{"compound": "β-Si3N4 (0001) covered by 6.0 F and 6.0 NH per square nanometre", "system": "surface N atom (bonded to H and Si, and to O of the adsorbate; 1.2 Å below the adsorbate-free surface's top heavy atom) beside adsorbed atomic O, coverage = 0.67/nm2", "method": "r2SCAN ΔSCF on r2SCAN+rVV10 geometries", "remark": "its lab check passed, but had no case like this; a bond of the surface opens", "binding energy Eb of the nitrogen 1s level with respect to the vacuum level of the surface without adsorbates (calibrated to one measured line) [eV]": 404.97, "ΔBE(N 1s) vs. the substrate peak [eV]": 2.26, "N 1s initial-state shift vs. the substrate line [eV]": 1.84, "relaxation contribution to the N 1s chemical shift with respect to the substrate peak [eV]": 0.42}
{"compound": "monoclinic hafnia", "system": "pair made of a nitrogen substitutional on oxygen and lithium in an interstitial position, charge -1, spin 1/2, on the O site with 4 Hf at a mean 2.20 Å, about C1 symmetry, nucleus: O with 4 Hf at 2.10 to 2.27 Å, 2.22 Å from the atom with the most spin", "method": "DD-PBE0 on HSE06 geometries", "remark": "this charge is never the stable one", "¹⁷O isotropic hyperfine coupling constant [MHz]": -9.66, "¹⁷O anisotropic HFCC A_aniso (A∥ = A_iso + 2A_aniso) [MHz]": -7.80, "net unpaired spin inside the atomic Voronoi polyhedron [electrons]": 0.082}
{"compound": "alpha-quartz silica", "system": "pair made of an aluminum substitutional on silicon and fluorine in an interstitial position, M_tot = 0 μ_B at q = 0, M_tot = 1 μ_B at q = -1", "method": "DD-r2SCAN", "remark": "the same atoms are lower as another defect; a lower electronic state was found; such values missed their lab check", "E_rel (q = 0, from the q = -1 geometry) [eV]": 4.04, "E_rel (q = -1, from the q = 0 geometry) [eV]": 5.48}
{"compound": "hydroxylated hexagonal La2O3(0001) (10.0 OH/nm²)", "system": "surface O atom (bonded to H and 2 La, and to C of the adsorbate; donating an H bond to O; 0.1 Å above the adsorbate-free surface's top heavy atom) beside intact adsorbed HCOOH, coverage = 0.83/nm2", "method": "r2SCAN ΔSCF on r2SCAN+rVV10 geometries", "remark": "its lab check passed, but had no case like this; one of several forms of this termination; the surface is metastable, as it has a lower form; at best metastable, as a reacted form is lower; a bond of the surface opens; a little less sure, as it converged slowly", "binding energy Eb of the oxygen 1s level with respect to the vacuum level of the surface without adsorbates (calibrated to one measured line) [eV]": 536.15}
{"compound": "θ-Al2O3", "space_group": "C2/m", "system": "interstitial La, in the lowest form on its migration path", "method": "r²SCAN", "remark": "a rival form or path lies close; not checked against measurements", "lowest principal value of the force dipole tensor at defect charge q = +3, Fermi level at the top of the valence band (positive when it dilates the crystal) [eV]": 26.3, "intermediate principal value of the elastic dipole tensor (positive = expansive) for charge state +3, Fermi level at the VBM [eV]": 31.9, "largest elastic dipole eigenvalue at charge +3, Fermi energy at the valence-band maximum (positive if the lattice expands) [eV]": 46.2}
{"compound": "surface reaction CH3OH* → CH3O* + H* over Rh(211) in the presence of 1.7 adsorbed acac groups per nm²", "system": "1.78 nm² cell, acac: acetylacetonate", "method": "harmonic transition-state theory on RPBE//rev-vdW-DF2", "remark": "the barrier may be too high, as the path starts above the reactants' lowest state; any barrier to entering the layer is left out", "log₁₀ of the reaction probability per gas-surface collision at 300 °C, without blocking by the layer": -8.5}
{"compound": "clean (110) face of GaP", "system": "neutral S atom on P's site, surface cell area 1.25 nm²", "method": "r2SCAN+rVV10", "average S–host bond length in the topmost atomic layer [Å]": 2.37, "average sulfur–host bond length (sulfur in the second atomic layer) [Å]": 2.43, "average S–host bond length for S in the third atomic layer [Å]": 2.46, "mean S-host bond length, fourth atomic layer [Å]": 2.45, "average S–host bond length for S in the sixth atomic layer [Å]": 2.44}
{"compound": "Zn atom inserted into amorphous Ti47N33O20", "system": "largest-void insertion with ionic relaxation, mean of the per-site values", "method": "r²SCAN", "remark": "not checked against measurements; a learned potential made the glass; the glass settled further at some sites", "solution energy with bulk zinc as the reference state [eV]": 1.36}